Computed values

GaN (gallium nitride), arsenic dopant on a nitrogen site (AsN), charge +1, spin 1/2, about C1 symmetry, nucleus: Ga with 3 N at 1.92 to 1.93 Å and 1 As at 2.28 Å, 2.28 Å from the atom with the most spin by PBEsol on HSE06 geometries → e²qQ/h for ⁶⁹Ga 12.7 MHz, spin-up minus spin-down electron count in the atom's Voronoi cell 0.006 electrons
monoclinic gallium oxide, vacancy on the gallium sublattice (VGa), charge -1, spin 1, on the Ga site with 4 O at a mean 1.84 Å, about C2h symmetry, nucleus: Ga with 4 O at 1.82 to 1.88 Å, 3.24 Å from the atom with the most spin, mean of 4 alike by HSE06 hybrid DFT → e²qQ/h for ⁶⁹Ga 15.5 MHz, asymmetry of the EFG tensor 0.59, spin-up minus spin-down electron count in the atom's Voronoi cell -0.001 electrons